formula	system	functional	remark	result
monoclinic HfO2(010) between W(110) electrodes	W atom (bonded to 1 O at 2.04 Å and 10 W at 2.63 to 3.36 Å; in the electrode's outer plane) in a stack	r2SCAN meta-GGA	one small model of the interface	net atomic charge of W from Bader analysis of the ground state 0.32 e
a 3-atom Pt cluster on Cu(111)	lowest heaped or upright form	r2SCAN+rVV10	-	shortest Pt-Pt bond length in the cluster 2.47 Å; nearest-neighbor distance to a surface Cu atom 2.45 Å; net Bader charge of the cluster -0.72 e; net Hirshfeld spin moment of the cluster 1.1 μB; adhesion energy from a single-point free-cluster reference at the supported geometry (positive if bound) 6.41 eV
tetragonal (P42/nmc) ZrO2 with Al on 6.25% of the cation sites and compensating vacancies on 1.56% of the O sites	clamped to the polar phase's (111) plane at +2% biaxial strain, in its own lowest orientation, one quasi-random Zr30Al2O63 cell	r2SCAN+rVV10	the tetragonal cell is distorted, and is tetragonal only on average	⟨Z*⟩ of Al 3.21 e; ⟨Z*⟩ of Zr 5.33 e; ⟨Z*⟩ of O -2.64 e
dissociative electron attachment to gas-phase NbCl5(AsH3) producing NbCl5⁻ and AsH3	-	r2SCAN-D4//ωB97X-D3(BJ)	not checked against measurements	thermodynamic threshold energy at 0 K -2.60 eV
a-SiO2 with an OH site density of 4.1 sites/nm²	reaction BuSH → SBu* + H* (by S-H scission, opening one of the surface's Si-O bonds; BuSH = butanethiol), 1.45 nm² supercell	HSE06-D3(BJ)//r2SCAN+rVV10	r2SCAN+rVV10 missed its lab check on barriers; a lower path may exist; one patch of a glass that a learned potential made; the slab has a lower form	ETS − EIS, with the adsorbed state as initial state (IS) 1.65 eV; energy of the transition state with respect to the separated reactants 0.62 eV
the reaction Ru(cod)(CO)2* → Ru(CO)2* + cod* on Ru(0001)	cod: 1,5-cyclooctadiene	harmonic transition-state theory on RPBE//rev-vdW-DF2	a much lower path may exist; DFT didn't follow the whole path; the saddle is mainly another motion than the bond's breaking	log10(kf/s⁻¹) at 200 °C -7.8; log10(kf/s⁻¹) at 300 °C -3.9; log10(kf/s⁻¹) at 400 °C -1.2; log10 of the reverse rate constant in s⁻¹ at 300 °C, per site at unit coverages 1.3
RhH⁺ + Cl + 2e⁻ channel in electron ionization of gaseous RhHCl	-	B2GP-PLYP-D3(BJ)//ωB97X-D3(BJ)	not checked against measurements	thermodynamic threshold energy at 0 K 11.63 eV
gas-phase oxidative addition Rh(C2H4)Cp + HI → RhH(C2H4)CpI	-	collision theory for hard spheres 5 Å across	not checked against measurements; no saddle was found, and the real rate may be far lower; may be far slower at low pressure	base-10 logarithm of an upper limit to the limiting high-pressure rate constant k∞ in cm³ molecule⁻¹ s⁻¹ at 100 °C -9.6; base-10 logarithm of an upper limit to the limiting high-pressure rate constant k∞ in cm³ molecule⁻¹ s⁻¹ at 200 °C -9.5; base-10 logarithm of an upper limit to the limiting high-pressure rate constant k∞ in cm³ molecule⁻¹ s⁻¹ at 300 °C -9.5; base-10 logarithm of an upper limit to the limiting high-pressure rate constant k∞ in cm³ molecule⁻¹ s⁻¹ at 400 °C -9.5
CH* on O-precovered Rh(111), 7.9 O nm⁻²	surface cell area 1.01 nm²	rev-vdW-DF2	this method missed its lab check on clean surfaces; the layer rearranges into a higher form than its reference, and a lower one may exist; the search may have missed a lower arrangement of the layer	energy of formation from CH4(g) and H2(g) 1.44 eV; ΔE_ads relative to the clean surface (positive = weaker adsorption) 0.85 eV
the gas-phase dissociative ionization e⁻ + RuCpEt(CO) → RuCp(CO)⁺ + C2H5 + 2 e⁻	-	r2SCAN-D4//ωB97X-D3(BJ)	not checked against measurements	thermodynamic threshold energy at 0 K 9.44 eV
the aqueous cleavage of the Si-O bond of Si(OH)3-OSi(OH)3 (a cluster model of SiO2) by water (helped by F⁻)	3 further explicit waters, etchant at 1 mol/L, associative path	LC-ωPBE-D3(BJ)/SMD//B3LYP-D4	this method missed its lab check	ΔG(separated reactants → reactant complex) at 25 °C -4.7 kJ mol⁻¹; ΔG(separated reactants → intermediate adduct) at 25 °C 59.3 kJ mol⁻¹; ΔG(separated reactants → TS2) for Si–O bond cleavage with transfer of hydrogen at 25 °C 62.0 kJ mol⁻¹; ΔG of the product complex vs. separated reactants (25 °C) 1.0 kJ mol⁻¹
O dangling bond (one Al back-bond) near the a-Al2O3/1L-WSe2 interface	1.2 Å from interface 2 on the amorphous Al2O3 side	TASK	one site in one model; shallow levels aren't counted; the defect moves or rebonds away from this site	charge state of lowest formation energy for EF from Ev to Ec of monolayer WSe2 -1 e